Computed values

r²SCAN gives Mg2Sr3BaAs4 in Cm, No. 8 a ΔHf of -1.26 eV atom⁻¹.
PET-OMat-S (machine-learned potential) predicts that Mg2BeHg3Te6 in P3m1 has a mean atomic volume of 33.8 Å³/atom.
HSE06+D3(BJ) predicts that 2H-WS2 in P63/mmc, No. 194 (at p = 4 GPa) has a computed electronic band gap of 1.30 eV. Experiment gives WS2 (2H, P63/mmc) at ambient pressure a band gap of 1.3 eV (bulk).
r²SCAN gives RbZnP in P63/mmc (remark: doubtful) a conduction-band effective mass of 0.18 m_0.
HSE06 gives Pt8Zr in I4/mmm, No. 139 a ΔHf of -0.61 eV atom⁻¹.
HSE06 gives ZrNbCGe in P-6m2, No. 187 a N(E) within ~0.2 eV of EF of 0.444 states/eV per atom.
PBEsol predicts that MgSi2O5 in Cmcm, No. 63 has a static dielectric constant κ of 9.9.
LAK gives ZnMg3RbPAs2 in Pmm2, No. 25 a hole effective mass (harmonic mean over directions) of 0.807 m_0.